Calculated properties

At the DFT (r2SCAN) level, Y5Pd2Au (I4/mcm) shows an average volume per atom of 24.9 A^3/atom.